We ran r2SCAN meta-GGA on hexagonal cesium sodium osmium oxide Cs3NaOs2O9 in P6_3/mmc and found that its electron density of states mass is 10 m_e, its effective density of conduction states at 300 K is 8.5e+20 per cm³, its distance to the next conduction band of its spin is 0.00 eV, its hole mass is 10 m_e, its hole density of states mass is 9.8 m_e and its effective density of valence states at 300 K is 7.7e+20 per cm³.

We ran r²SCAN+rVV10 on orthorhombic francium thallium bromide FrTl4Br5 in Immm and found that its electron density of states mass is 0.75 m_e, its effective density of conduction states at 300 K is 1.6e+19 per cm³, its distance to the next conduction band is 0.15 eV, its hole mass is 0.86 m_e, its hole density of states mass is 1.4 m_e and its effective density of valence states at 300 K is 3.9e+19 per cm³.

We ran r2SCAN meta-GGA on cubic Rb2HfTeO6 in Fm-3m and found that its electron density of states mass is 0.90 m_e, its effective density of conduction states at 300 K is 2.2e+19 per cm³, its distance to the next conduction band is 2.58 eV, its hole mass is 2.1 m_e, its hole density of states mass is 7.8 m_e and its effective density of valence states at 300 K is 5.5e+20 per cm³.

When monoclinic CuZn3O(PO4)2 in C2/m is calculated with r2SCAN meta-GGA, the electron density of states mass is 16 m_e, the effective density of conduction states at 300 K is 1.7e+21 per cm³, the distance to the next conduction band of its spin is 0.00 eV, the hole mass is 4.7 m_e, the hole density of states mass is 4.7 m_e and the effective density of valence states at 300 K is 2.5e+20 per cm³.

When tetragonal gold monofluoride (AuF) in I4_1/amd is calculated with r2SCAN meta-GGA, the electron density of states mass is 1.5 m_e, the effective density of conduction states at 300 K is 4.5e+19 per cm³, the distance to the next conduction band is 1.58 eV, the hole mass is 1.8 m_e, the hole density of states mass is 4.9 m_e and the effective density of valence states at 300 K is 2.7e+20 per cm³.

We ran r²SCAN+rVV10 on Nb6SI9 in P-1 and found that its electron density of states mass is 8.0 m_e, its effective density of conduction states at 300 K is 5.7e+20 per cm³, its distance to the next conduction band of its spin is 0.15 eV, its distance to the conduction bottom of the other spin is 0.01 eV, its hole mass is 5.1 m_e and its hole density of states mass is 2.5 m_e.

When orthorhombic sodium calcium protactinium sulfide NaCaPaS4 in Imma is calculated with r²SCAN+rVV10, the electron density of states mass is 10 m_e, the effective density of conduction states at 300 K is 8.1e+20 per cm³, the distance to the next conduction band is 0.02 eV, the hole mass is 1.6 m_e, the hole density of states mass is 1.7 m_e and the effective density of valence states at 300 K is 5.7e+19 per cm³.

When CaLuCuSe2S in Cmcm is calculated with r2SCAN meta-GGA, the electron density of states mass is 0.66 m_e, the effective density of conduction states at 300 K is 1.4e+19 per cm³, the distance to the next conduction band is 0.44 eV, the hole mass is 0.95 m_e, the hole density of states mass is 1.3 m_e and the effective density of valence states at 300 K is 3.5e+19 per cm³.